* cristobalite-like GeSe2 in I-42d, Sc-for-Ge substitution: DFT-HSE06 (remark: not checked against measurements) most positive stable charge state 1 e, lowest stable charge state -1 e
* near-surface N migration away from the bulk at stepped Mo(321), most weakly bound atom of a 5.4 atoms/nm² N adlayer (3 per cell), the rest remaining adsorbed, from its most stable site at a depth of 2.15–4.3 Å to its most stable subsurface site within 2.15 Å of the surface: rev-vdW-DF2 + harmonic transition-state theory (remark: not checked against measurements; a whole plane shifted sideways, so it may depend on the slab's size) lg(k/s⁻¹) at 200 °C 1.1, lg(k/s⁻¹) at 300 °C 3.1, lg(k/s⁻¹) at 400 °C 4.6
* fluorinated m-HfO2(-111) slab with 18.3 F atoms per nm² of surface, C atom (bonded to 3 H and C; 1.4 Å above the adsorbate-free surface's top heavy atom) of intact adsorbed ZnEt2, coverage 0.76 × 10¹⁴ cm⁻²: r2SCAN on r2SCAN+rVV10 geometries (remark: the surface is metastable, as it has a lower form; a bond of the surface opens) Bader effective charge of carbon in the ground state -0.01 e, q_Bader(C) with the core hole (hole charge included) -1.09 e, Bader electron gain ΔN of the adsorbate in response to core ionization (overestimates the transferred charge) 0.09
* ZnF2(110) slab with one more ZnF2 unit, ligand transfer F* + Sn(acac)2 → acac* + SnF(acac), which hands acac to the added Zn atom (originally bonded to 5 F), 1.65 nm² surface cell: r2SCAN+rVV10 (remark: not checked against measurements) energy of the deepest minimum found relative to the separated reactants -3.08 eV, energy of the separated products relative to the most strongly bound state found 1.92 eV
* AlI3 adsorbed on Al/Co-terminated CoAl(110) precovered with 3.3 CH2CHCH2 per nm², 0.91 nm² cell: r2SCAN+rVV10//rev-vdW-DF2 (remark: the same calculation in rev-vdW-DF2 missed its lab check on clean surfaces; the slab's lower magnetic state isn't used) adsorption energy ΔE_ads (exothermic negative) -2.52 eV
* sapphire (Al2O3), complex formed by a La-for-Al substitution and the O self-interstitial, charge +1, spin 1/2, about C1 symmetry, nucleus: O with 4 Al at 1.82 to 1.99 Å, 2.96 Å from the atom with the most spin: r2SCAN on HSE06 geometries (remark: in a test radical the isotropic part was over 25% off the all-electron value) isotropic hyperfine interaction with the oxygen-17 nucleus -3.40 MHz, ¹⁷O dipolar hyperfine coupling T (A∥ = a_iso + 2T) -2.45 MHz
* MoS2, recoiling S atom, 2H polytype, bonded to 3 Mo, 150-atom cell at 0 K, at r2SCAN+rVV10's lattice, kicked about 3° off [10-10], 65° from pointing at a bonded neighbour, on a line that passes 1.4 Å from the Mo atom 3.7 Å ahead, one trajectory after a recoil of 15.7 eV: r2SCAN molecular dynamics distance of the primary knock-on atom (PKA) from its initial position at 442.45 fs 3.79 Å
* cubic Y2O3 in Ia-3, H in an interstitial position, M_tot = 0 μ_B at q = +1, M_tot = 1 μ_B at q = 0: DFT-r2SCAN (remark: one charge is never the lowest (negative U); from an extrapolated curve; such barriers missed their lab check, and real ones can be far lower) Eb,n (classical, CC diagram, q = +1 before capture) 0.14 eV, Marcus barrier for electron capture in charge state +1 0.15 eV
* (101) surface of α-cristobalite SiO2 with 4.9 Q³ silanols/nm², band of the Ta-O stretch of OH bonded to Ta (mixed with the bend of OH bonded to Ta; the higher in wavenumber of 2 such; one mode per cell) at the reacting site before the step Ta-O-H* + HfCl4 → Ta-O-HfCl3* + HCl (earlier: TaCl5 binds at O-H and loses Cl as HCl, then H2O replaces the grafted group's Cl with OH, releasing HCl (four times)), cell area 1.6 nm²: rev-vdW-DF2 (remark: such values missed their lab check in r2SCAN+rVV10) ν̃_harm 715 cm-1
* bixbyite-phase In2O3(111) after hydroxylation, with 3.4 OH/nm² in bridging positions, N atom (in C8H25HfN4; bonded to 2 C and Hf; one of 2 alike) of reacted Hf(NMe2)4 (turned into C8H25HfN4 (with H from the slab, on In and O)), coverage 0.56 × 10¹⁴ cm⁻²: HSE06 ΔSCF on r2SCAN+rVV10 geometries (remark: its lab check passed, but had no case like this; other products may be lower) N 1s BE (vs. E_vac of the adsorbate-free surface, one-point calibration to experiment) 401.69 eV
* reaction Al(CH3CH(CH2)CH3)Cl* → Al(CH3CH(CH2)CH3)* + Cl* on Al/Cu-terminated θ-CuAl2(101): rev-vdW-DF2 (remark: this method puts whole depositions too far uphill) energy change of the surface reaction, each species adsorbed on its own 0.02 eV
* Sr-doped monoclinic Hf0.25Zr0.75O2 (P21/c) with Sr on 6.25% of cation sites and charge-compensating vacancies on 3.12% of O sites, σ = 0, single SQS configuration, Zr23Hf7Sr2O62: HSE06 on r2SCAN+rVV10 geometries (remark: not checked against measurements) theoretical band gap (counting any defect levels) 5.18 eV
* cubic AlNi in Pm-3m, Be-for-Ni substitution: DFT-r2SCAN (remark: not checked against measurements) dissolution energy of Be with elemental bulk Be and Ni as reference states 1.32 eV
* clean Al(111), ordered monolayer of the sulfonic acid C4H10O3S (R-SO3H → RSO3* + ½ H2, R = butyl), packing density 3.63 molecules/nm², 1 per supercell: optB88-vdW on rev-vdW-DF2 geometries (remark: this kind of calculation missed its lab check; such changes were mostly too negative; noisy by about 0.05 eV; a thicker slab binds a little more weakly) WF shift vs. uncoated substrate -0.53 eV
* 0.25 ML O(fcc)/Ir(111)-(2×2), F atom (bonded to Ti; one of 2 alike) of intact adsorbed TiF4, coverage 0.98 × 10¹⁴ cm⁻²: PBEsol ΔSCF on r2SCAN+rVV10 geometries (remark: its lab check passed, but had no case like this; partly dissociated, with a bond stretched by over 18%; a bond of the surface opens) BE(F 1s) relative to the Fermi edge with single-line experimental calibration 683.09 eV
* WOF4 on Si-terminated tetragonal WSi2(112) with 18.5 preadsorbed W atoms per nm², surface cell area 1.24 nm²: optB88-vdW//rev-vdW-DF2 (remark: the same calculation in rev-vdW-DF2 missed its lab check on clean surfaces; an adsorbed state may be short-lived; it may split as it lands; the layer is metastable; it binds differently on the clean surface) ΔE_ads relative to the clean surface (positive = weaker adsorption) -4.79 eV